Computed values

A neutral vacant Ta site (Vac_Ta) in a sheet of NiPdTaTe3 (36-atom supercell, referenced to the pure elements) was studied in HSE06 hybrid DFT (remark: doubtful: it includes the strain energy of another functional's geometry), where its formation energy equals 3.95 eV.
A neutral In vacancy (site 1 of 5) in In7GaSb8 (Pmm2) (32-atom cell, from the pure elements) was studied in PET-MAD-S 1.6 (machine-learned potential), where its formation energy equals 2.68 eV.